First-principles data

compound; case; theory; remark; out-of-plane IR intensity per cell [km/mol]
α-cristobalite SiO2(101) with 4.9 single silanols per nm²; "band of the C-C stretch of CH bonded to two C and Hf (mixed with the bend of CH bonded to two C and Hf; the higher in wavenumber of 2 such; 4 modes per cell) at the reacting site before the step O-Hf(C5H5)2Cl* + H2O → O-Hf(C5H5)2(OH)* + HCl (earlier: HfCp2Cl2 binds at O-H and loses Cl as HCl), 1.6 nm² cell"; PBEsol; not checked against measurements; 1.4